{"compound": "bare (111)-oriented platinum surface", "system": "surface Pt atom (bonded to 9 Pt, and to O of the adsorbate; 0.1 Å above the adsorbate-free surface's top heavy atom; one of 3 alike) beside the adsorbed product of the step MoO2Cl2 → MoOCl2* + O*, at a coverage of 0.94/nm²", "method": "PBEsol ΔSCF on r2SCAN+rVV10 geometries", "remark": "its lab check passed, but had no case like this; the program warned about the relaxation's electronic state; the product may have lower forms", "E_B(Pt 4f7/2) (E_F = 0, calibrated to one experimental line) [eV]": 71.23, "platinum 4f7/2 core-electron binding energy shift (ΔCEBE) from the same level in the substrate [eV]": 0.17}